Simulation summary

When the point defect V_{N} (q = 0) in LiSrN (#131) (N-rich) is calculated with r2SCAN, the formation enthalpy is 2.05 eV.
When a neutral S vacancy in TlNdS2 (R-3m) (S-rich) is calculated with r²SCAN+rVV10, the formation enthalpy is 4.40 eV.
When the point defect V_{Pt} (q = 0) in LaPt2Si2 (#129) (Pt-rich) is calculated with r2SCAN, the formation enthalpy is 1.88 eV.
We ran r2SCAN on a neutral Al vacancy in Hf6Rh7Al16 (Fm-3m) (Al-rich) and found that its formation enthalpy is 2.51 eV.
We ran r2SCAN on the point defect V_{O} (q = 0) in LiScSi2O6 pyroxene (#15) (O-rich) and found that its formation enthalpy is 5.92 eV.
We ran r²SCAN+rVV10 on the point defect V_{Cu} (q = 0) in CuGeAsTe (#29) (Cu-rich) and found that its formation enthalpy is 0.22 eV.
We ran r2SCAN on the point defect V_{Zn} (q = 0) in La3Pd4Zn4 (#71) (Zn-rich) and found that its formation enthalpy is 1.19 eV.
We ran r2SCAN on the point defect V_{Ga} (q = 0) in Nd4Pt3Ga16 (#123) (Ga-rich) and found that its formation enthalpy is 0.62 eV.